compound, system, functional, remark, q for all E_F within the Ge band gap [e]
a Ge dangling bond (backed by three Ge) with N in place of the Ge near the interface of SiO2 on Ge(001), 1.0 Å into the Ge from interface 2, HSE06 hybrid DFT, one site in one model; shallow levels aren't counted, 0.00
single Ge vacancy in the near-interface region of HfO2 on (001)-oriented Ge, "4-fold Ge-coordinated site in Ge, 1.8 Å away from interface 1, where the upper Ge(001) face meets HfO2", TASK, one site in one model; shallow levels aren't counted; the defect moves or rebonds away from this site; includes a wider rearrangement of the stack, 2
H-decorated •Ge≡Ge_3 center in the near-interface region of a GeO2/Ge(001) stack, 1.5 Å on the germanium side of interface no. 2, HSE06 hybrid DFT, one site in one model; shallow levels aren't counted; a lower structure may be missing, 0.00